Calculations on 4H-carborundum (ion: Cu, by: interstitial, directions: 1) with HSE06 (on a learned potential's structures, which DFT didn't relax again where its forces were small, with any size correction from that potential's own relaxations, and in HSE06's lattice) (remark: here with no correction for the supercell's size) yield a copper interstitial migration energy along the most favorable pathway (HSE06) of 1.67 eV.
With a search for hops corrected in HSE06 (with a learned potential, which alone relaxed some or all structures), we obtain for ZnGa2GeN4 (space group I-4) (ion: Cu, by: interstitial, directions: 1) a copper interstitial migration energy along the most favorable pathway (HSE06) of 1.19 eV.
Calculations on Mg3Co2Sc2O8 (space group C2/m) (ion: Cu, by: interstitial, directions: 1) with HSE06 (on a learned potential's structures, which DFT didn't relax again where its forces were small, with any size correction from that potential's own relaxations, and in HSE06's lattice) (remark: here with no correction for the supercell's size) yield a copper interstitial migration energy along the most favorable pathway (HSE06) of 5.36 eV.
With a search for hops corrected in HSE06 (with a learned potential, which alone relaxed some or all structures), we obtain for Ba3Sc2Te2O12 (space group Pn-3m) (ion: Cu, by: interstitial, directions: 1) a copper interstitial migration energy along the most favorable pathway (HSE06) of 3.94 eV.
Calculations on pyrochlore calcium pyroantimonate (ion: Cu, by: interstitial, directions: 1) with HSE06 (on a learned potential's structures, which DFT didn't relax again where its forces were small, with any size correction from that potential's own relaxations, and in HSEsol's lattice) yield a copper interstitial migration energy along the most favorable pathway (HSE06) of 2.44 eV.
With a search for hops corrected in HSE06 (with a learned potential, which alone relaxed some or all structures), we obtain for ordered Hf0.5Zr0.5O2 (space group P21) (ion: Cu, by: interstitial, directions: 1) (remark: here with no correction for the supercell's size) a copper interstitial migration energy along the most favorable pathway (HSE06) of 1.03 eV.
With HSE06 (on a learned potential's structures, which DFT didn't relax again where its forces were small, with any size correction from that potential's own relaxations, and in HSE06's lattice), we obtain for ilmenite-type NiMnO3 (space group R-3) (ion: Cu, by: interstitial, directions: 1) a copper interstitial migration energy along the most favorable pathway (HSE06) of 2.28 eV.
Calculations on MgCoMnGeO6 (space group R3) (ion: Cu, by: interstitial, directions: 1) with HSE06 (on a learned potential's structures, which DFT didn't relax again where its forces were small, with any size correction from that potential's own relaxations, and in HSE06's lattice) yield a copper interstitial migration energy along the most favorable pathway (HSE06) of 1.97 eV.
With a search for hops corrected in HSE06 (with a learned potential, which alone relaxed some or all structures), we obtain for Al2Nb6O11 (space group P-3m1) (ion: Cu, by: interstitial, directions: 1) a copper interstitial migration energy along the most favorable pathway (HSE06) of 3.05 eV.
Calculations on Ca2Nd2Mn2O9 (space group P321) with HSE06 (on a learned potential's structures, which DFT didn't relax again where its forces were small, with any size correction from that potential's own relaxations, and in HSE06's lattice) yield a copper interstitial migration energy along the most favorable pathway (HSE06) of 2.22 eV.
With HSE06 (on a learned potential's structures, which DFT didn't relax again where its forces were small, with any size correction from that potential's own relaxations, and in HSE06's lattice), we obtain for MnSn2O5 (space group P-1) a copper interstitial migration energy along the most favorable pathway (HSE06) of 0.25 eV.
With HSE06 (on a learned potential's structures, which DFT didn't relax again where its forces were small, with any size correction from that potential's own relaxations, and in HSE06's lattice), we obtain for MgZn6O7 (space group R3) (ion: Cu, by: interstitial, directions: 1) a copper interstitial migration energy along the most favorable pathway (HSE06) of 0.93 eV.
Calculations on aluminum(III) oxide (Al2O3) (space group Pbcn) with a search for hops corrected in HSE06 (with a learned potential, which alone relaxed some or all structures) yield a copper interstitial migration energy along the most favorable pathway (HSE06) of 0.52 eV.
With HSE06 (on a learned potential's structures, which DFT didn't relax again where its forces were small, with any size correction from that potential's own relaxations, and in HSE06's lattice), we obtain for NaBaHfSbO6 (space group P42/nnm) a copper interstitial migration energy along the most favorable pathway (HSE06) of 1.83 eV.
Calculations on ScBO3 (space group C2/c) (ion: Cu, by: interstitial, directions: 1) with HSE06 (on a learned potential's structures, which DFT didn't relax again where its forces were small, with any size correction from that potential's own relaxations, and in HSE06's lattice) yield a copper interstitial migration energy along the most favorable pathway (HSE06) of 1.67 eV.
With HSE06 (on a learned potential's structures, which DFT didn't relax again where its forces were small, with any size correction from that potential's own relaxations, and in HSE06's lattice), we obtain for NaMg2AlO4 (space group Pmn21) (ion: Cu, by: interstitial, directions: 1) (remark: here with no correction for the supercell's size) a copper interstitial migration energy along the most favorable pathway (HSE06) of 0.68 eV.
With a search for hops corrected in HSE06 (with a learned potential, which alone relaxed some or all structures), we obtain for Li10Mg9Ta4O24 (space group P1) (remark: here with no correction for the supercell's size) a copper interstitial migration energy along the most favorable pathway (HSE06) of 2.93 eV.
Calculations on inverse trirutile Cr2TeO6 (ion: Cu, by: interstitial, directions: 1) with HSE06 (on a learned potential's structures, which DFT didn't relax again where its forces were small, with any size correction from that potential's own relaxations, and in HSE06's lattice) yield a copper interstitial migration energy along the most favorable pathway (HSE06) of 1.20 eV.
Calculations on Dy2Pt2O7 (space group P21) with a search for hops corrected in HSE06 (with a learned potential, which alone relaxed some or all structures) (remark: here with no correction for the supercell's size) yield a copper interstitial migration energy along the most favorable pathway (HSE06) of 0.54 eV.
With a search for hops corrected in HSE06 (with a learned potential, which alone relaxed some or all structures), we obtain for lanthanum stannate pyrochlore (ion: Cu, by: interstitial, directions: 1) a copper interstitial migration energy along the most favorable pathway (HSE06) of 1.70 eV.